compound; space group; functional; surface energy [J/m²]
Cu2MgS3SeSi (010) surface; Cm; r2SCAN; 0.69
CoNbRu (100) surface; Imma; r2SCAN; 2.43